DFT results

We ran DFT-r2SCAN on Y₄Al₄O₁₁ (No. 1) and found that its density ρ is 5.23 g cm⁻³, its E_hull (compound itself excluded from the hull) is 82 meV per atom and its atomisation energy per atom is 6.72 eV per atom.

When Hf₆CN₅ (No. 12) is calculated with linear response in r2SCAN, the total EPC strength is 0.59.

When Al₁₇O₂₁N₃ (No. 1) is calculated with DFT-HSE06, the magnetic moment per atom is 0.0 μB/atom.

When SrPd₄Al₈ (No. 139) is calculated with revTPSS, the ΔH_f is -0.6 eV per atom.

We ran r2SCAN+rVV10 on Cs2Pd2Sn (R-3m) and found that its mean atomic volume is 42 Å³ per atom.

We ran DFT-r2SCAN on the (12-32) surface of Sr4HfO6 (R-3c) and found that its γ_surf is 1.0 J/m^2.

We ran DFT-HSE06 on langasite-type calcium gallogermanate and found that its calculated smallest direct gap is 4.85 eV.

When SrPd₂As₂ (No. 139) is calculated with DFT-PBEsol, the density ρ is 7.72 g cm⁻³, the E_hull (compound itself excluded from the hull) is 5 meV per atom and the electronic DOS g(E_F) is 0.37 per eV per atom.

We ran HSE06, on the structure from r2SCAN+U on TlMnF4 (C2/c) and found that its optical permittivity ε_opt is 3.02.

We ran Boltzmann equation in PBEsol on HgZnSeS (No. 160) (temperature: 300) and found that its average lattice thermal conductivity at 300 K from the Boltzmann transport equation (PBEsol) is 2.84 W/(m·K), its lowest directional κ_L at 300 K from the PBEsol phonon Boltzmann transport equation is 1.96 W/(m·K), its PBEsol-BTE phonon thermal conductivity anisotropy factor (maximum/minimum) at T = 300 K is 1.67, its average fractional linewidth Γ/ω at T = 300 K from the phonon BTE with PBEsol force constants is 3.71 % and its fraction of lattice thermal conductivity due to wave-like tunneling at 300 K from the Boltzmann transport equation with PBEsol is 2.74 %.

We ran DFT-r2SCAN on delafossite CuRhO₂ and found that its bulk modulus K is 184 GPa.

We ran DFT-HSE06 on ZrNb2O7 (Pa-3) and found that its mean atomic volume is 20 Å³ per atom.

When zinc-blende MgSe (F-43m) is calculated with r2SCAN+rVV10, the density ρ is 3.29 g cm⁻³, the E_hull (compound itself excluded from the hull) is 24 meV per atom and the atomisation energy per atom is 3.71 eV per atom. Experiment gives MgSe (phase not stated) a cohesive energy of 662 kJ/mol, or 3.43 eV per atom (heats of formation). Experiment gives MgSe (rock salt, Fm-3m) a density of 4.2 g/cm³.

When MgV₂O₅ (No. 63) is calculated with r2SCAN+U with the gap of HSE06, with independent particles, the imaginary refractive index k of the film at 365 nm is 0.00 and the Re(ñ) of the film at 365 nm is 2.03.

We ran phonons alone in r2SCAN, at 300 K on Ti2InN (P63/mmc) (spin-orbit: if heavy) and found that its phonon-limited electrical resistivity at 300 K (r2SCAN, including any spin-orbit correction) is 33.76 micro-ohm cm and its electron λ_mfp (300 K, r2SCAN, any SOC correction applied) is 6.5 nm.

When Sc4Ir3 (R-3m) is calculated with r2SCAN+D4, the magnetic moment per atom is 0.0 μB/atom.